Computed values

PET-OMat-S (machine-learned potential) predicts that Pt8Te (I4/mmm) has a c44 of 44.94 GPa, a Poisson's ratio (Voigt–Reuss–Hill average) of 0.440, an isotropic aggregate VP of 3.545 km/s, a S-wave velocity of the polycrystalline material of 1.164 km/s and a Debye temperature from elastic wave velocities of 155.4 K. PET-MAD-S 1.6 (machine-learned potential) predicts that SnInSb (R3m) has a c44 of 14.37 GPa, a Poisson's ratio (Voigt–Reuss–Hill average) of 0.300, an isotropic aggregate VP of 2.695 km/s, a S-wave velocity of the polycrystalline material of 1.440 km/s and a Debye temperature from elastic wave velocities of 153.6 K. PET-MAD-S 1.6 (machine-learned potential) predicts that AgYSSe (R-3m) has a c44 of 21.20 GPa, a Poisson's ratio (Voigt–Reuss–Hill average) of 0.401, an isotropic aggregate VP of 3.983 km/s, a S-wave velocity of the polycrystalline material of 1.618 km/s and a Debye temperature from elastic wave velocities of 190.5 K. PET-OMAD-S (machine-learned potential) gives Al7La6 (R-3m) a c44 of 16.49 GPa, a Poisson's ratio (Voigt–Reuss–Hill average) of 0.315, an isotropic aggregate VP of 3.858 km/s, a S-wave velocity of the polycrystalline material of 2.003 km/s and a Debye temperature from elastic wave velocities of 230.7 K. SevenNet-l3i5 (machine-learned potential) predicts that TaNbN2 (P-3m1) has a c44 of 162.6 GPa and a Poisson's ratio (Voigt–Reuss–Hill average) of 0.273. MACE-MPA-0 (machine-learned potential) gives Pd3Sc2Mg (P-3m1) a c44 of 25.73 GPa, a Poisson's ratio (Voigt–Reuss–Hill average) of 0.351, an isotropic aggregate VP of 4.421 km/s, a S-wave velocity of the polycrystalline material of 2.117 km/s and a Debye temperature from elastic wave velocities of 272.8 K. PBEsol gives Be2SnSiSb4 (I-4) a c44 of 42.16 GPa, a highest Γ-point phonon frequency of the simulation cell of 520.0 cm-1, a Poisson's ratio (Voigt–Reuss–Hill average) of 0.245, an isotropic aggregate VP of 4.436 km/s, a S-wave velocity of the polycrystalline material of 2.576 km/s and a Debye temperature from elastic wave velocities of 287.5 K. PET-OMAD-S (machine-learned potential) predicts that Mo5W4 (I4/mmm) has a c44 of 97.17 GPa and a Poisson's ratio (Voigt–Reuss–Hill average) of 0.330. GAM predicts that NaBC (P-6m2) has a c44 of 46.35 GPa, a Poisson's ratio (Voigt–Reuss–Hill average) of 0.178, an isotropic aggregate VP of 10.34 km/s, a S-wave velocity of the polycrystalline material of 6.474 km/s and a Debye temperature from elastic wave velocities of 998.9 K. r²SCAN predicts that Mg2HgZnS4 (I-42m) has a c44 of 31.68 GPa, a Poisson's ratio (Voigt–Reuss–Hill average) of 0.345, an isotropic aggregate VP of 4.785 km/s, a S-wave velocity of the polycrystalline material of 2.330 km/s and a Debye temperature from elastic wave velocities of 275.6 K. PET-OMat-S (machine-learned potential) predicts that Bi4ZnRh (P4/mmm) has a c44 of 0.98 GPa and a Poisson's ratio (Voigt–Reuss–Hill average) of 0.442. SevenNet-0 (machine-learned potential) predicts that MgHf2C (R-3m) has a c44 of 18.45 GPa, a Poisson's ratio (Voigt–Reuss–Hill average) of 0.339, an isotropic aggregate VP of 3.901 km/s, a S-wave velocity of the polycrystalline material of 1.927 km/s and a Debye temperature from elastic wave velocities of 243.1 K. PET-OMat-S (machine-learned potential) predicts that TiHf2Si2 (P4/mbm) has a c44 of 119.0 GPa, a Poisson's ratio (Voigt–Reuss–Hill average) of 0.251, an isotropic aggregate VP of 5.459 km/s, a S-wave velocity of the polycrystalline material of 3.148 km/s and a Debye temperature from elastic wave velocities of 402.6 K. PET-OMat-S (machine-learned potential) gives Y6La2Ge3Se5 (R-3m) a c44 of 52.18 GPa, a highest Γ-point phonon frequency of the simulation cell of 201.4 cm-1, a ΔE_mix vs. R-3m La8Ge3Se5 and R-3m Y8Ge3Se5 of 38.02 meV per atom, a Poisson's ratio (Voigt–Reuss–Hill average) of 0.253, an isotropic aggregate VP of 4.539 km/s and a S-wave velocity of the polycrystalline material of 2.612 km/s. PET-OMat-S (machine-learned potential) predicts that Zn2Co5Fe (I4/mmm) has a c44 of 119.0 GPa, a Poisson's ratio (Voigt–Reuss–Hill average) of 0.330, an isotropic aggregate VP of 5.360 km/s, a S-wave velocity of the polycrystalline material of 2.702 km/s and a Debye temperature from elastic wave velocities of 398.0 K. MACE-MPA-0 (machine-learned potential) predicts that Sc3Ru2Au (P4/mmm) has a c44 of 48.64 GPa, a Poisson's ratio (Voigt–Reuss–Hill average) of 0.300, an isotropic aggregate VP of 4.782 km/s, a S-wave velocity of the polycrystalline material of 2.554 km/s and a Debye temperature from elastic wave velocities of 326.8 K. EAM (force field) gives CoNiCu3 (Cm) a c44 of 53.49 GPa, a Poisson's ratio (Voigt–Reuss–Hill average) of 0.297, an isotropic aggregate VP of 4.954 km/s, a S-wave velocity of the polycrystalline material of 2.662 km/s and a Debye temperature from elastic wave velocities of 392.2 K. PET-OMAD-S (machine-learned potential) gives Mo3Nb2 (P4/mmm) a c44 of 50.64 GPa, a Poisson's ratio (Voigt–Reuss–Hill average) of 0.357, an isotropic aggregate VP of 5.564 km/s, a S-wave velocity of the polycrystalline material of 2.624 km/s and a Debye temperature from elastic wave velocities of 348.2 K. When Nb0.4Mo0.6 (alloy, bcc, Im-3m) is measured, the Debye temperature is 429.4 K (calorimetric). MACE-MPA-0 (machine-learned potential) gives RhIr2Cr (I-4m2) a c44 of 215.1 GPa, a Poisson's ratio (Voigt–Reuss–Hill average) of 0.245, an isotropic aggregate VP of 5.867 km/s, a S-wave velocity of the polycrystalline material of 3.412 km/s and a Debye temperature from elastic wave velocities of 468.6 K. PET-OMat-S+D3(BJ) (machine-learned potential) predicts that ordered Mg0.25Hg0.25Zn0.5Te (P3m1) has a c44 of 13.15 GPa, a Poisson's ratio (Voigt–Reuss–Hill average) of 0.335, an isotropic aggregate VP of 3.311 km/s, a S-wave velocity of the polycrystalline material of 1.651 km/s and a Debye temperature from elastic wave velocities of 175.3 K. PET-OMat-S (machine-learned potential) gives SnTaTi2 (P4/mmm) a c44 of 79.84 GPa, a Poisson's ratio (Voigt–Reuss–Hill average) of 0.303, an isotropic aggregate VP of 4.771 km/s, a S-wave velocity of the polycrystalline material of 2.537 km/s and a Debye temperature from elastic wave velocities of 320.2 K. MACE-MPA-0 (machine-learned potential) gives Ni2YGe (P63/mmc) a c44 of 50.45 GPa, a Poisson's ratio (Voigt–Reuss–Hill average) of 0.252, an isotropic aggregate VP of 5.060 km/s, a S-wave velocity of the polycrystalline material of 2.913 km/s and a Debye temperature from elastic wave velocities of 377.5 K. PET-MAD-S 1.6 (machine-learned potential) gives Sn2Ir2Ba (I4/mmm) a c44 of 43.99 GPa, a Poisson's ratio (Voigt–Reuss–Hill average) of 0.270, an isotropic aggregate VP of 3.492 km/s, a S-wave velocity of the polycrystalline material of 1.959 km/s and a Debye temperature from elastic wave velocities of 225.0 K. PET-OMat-S (machine-learned potential) predicts that Sc3Zn4Si2 (P-62m) has a c44 of 79.45 GPa, a Poisson's ratio (Voigt–Reuss–Hill average) of 0.234, an isotropic aggregate VP of 5.783 km/s, a S-wave velocity of the polycrystalline material of 3.410 km/s and a Debye temperature from elastic wave velocities of 438.8 K. MACE-MPA-0 (machine-learned potential) gives AlIn3Sc2N6 (P31m) a c44 of 51.25 GPa and a Poisson's ratio (Voigt–Reuss–Hill average) of 0.316. PET-MAD-S 1.6 (machine-learned potential) gives MoAl2O6 (P42/mnm) a c44 of 148.6 GPa, a Poisson's ratio (Voigt–Reuss–Hill average) of 0.245, an isotropic aggregate VP of 9.327 km/s, a S-wave velocity of the polycrystalline material of 5.423 km/s and a Debye temperature from elastic wave velocities of 842.9 K. SevenNet-l3i5 (machine-learned potential) predicts that ZnPd2Fe (P4/mmm) has a c44 of 33.09 GPa, a Poisson's ratio (Voigt–Reuss–Hill average) of 0.394, an isotropic aggregate VP of 4.298 km/s, a S-wave velocity of the polycrystalline material of 1.800 km/s and a Debye temperature from elastic wave velocities of 250.1 K. MACE-MPA-0 (machine-learned potential) gives RbLi2AcBi2 (P-3m1) a c44 of 12.44 GPa, a Poisson's ratio (Voigt–Reuss–Hill average) of 0.189, an isotropic aggregate VP of 2.393 km/s, a S-wave velocity of the polycrystalline material of 1.483 km/s and a Debye temperature from elastic wave velocities of 149.9 K. EAM (force field) predicts that Au2Ni (I4/mmm) has a c44 of 59.35 GPa, a Poisson's ratio (Voigt–Reuss–Hill average) of 0.391, an isotropic aggregate VP of 3.487 km/s, a S-wave velocity of the polycrystalline material of 1.478 km/s and a Debye temperature from elastic wave velocities of 201.4 K. PET-MAD-S 1.6 (machine-learned potential) gives Ta2WMo (P4/mmm) a c44 of 63.26 GPa, a Poisson's ratio (Voigt–Reuss–Hill average) of 0.341, an isotropic aggregate VP of 4.123 km/s, a S-wave velocity of the polycrystalline material of 2.025 km/s and a Debye temperature from elastic wave velocities of 264.1 K. MACE-MPA-0 (machine-learned potential) predicts that ordered Hf0.5Zr0.5N (P-6m2) has a c44 of 126.8 GPa, a Poisson's ratio (Voigt–Reuss–Hill average) of 0.248, an isotropic aggregate VP of 6.589 km/s, a S-wave velocity of the polycrystalline material of 3.812 km/s and a Debye temperature from elastic wave velocities of 550.9 K. PBEsol gives AmAs (Fm-3m) a c44 of 25.37 GPa, a largest local magnetic moment (spin contribution) of 5.850 μB, a Poisson's ratio (Voigt–Reuss–Hill average) of 0.252, an isotropic aggregate VP of 3.513 km/s, a S-wave velocity of the polycrystalline material of 2.024 km/s and a Debye temperature from elastic wave velocities of 230.2 K.